Pt₂Al₃ [P3̄m1], freestanding 0.85 nm thick membrane with (011̄2) surface orientation, made, 12 atomic layers / RPBE on rescaled r2SCAN geometries / N(EF): 0.393 states/(eV atom)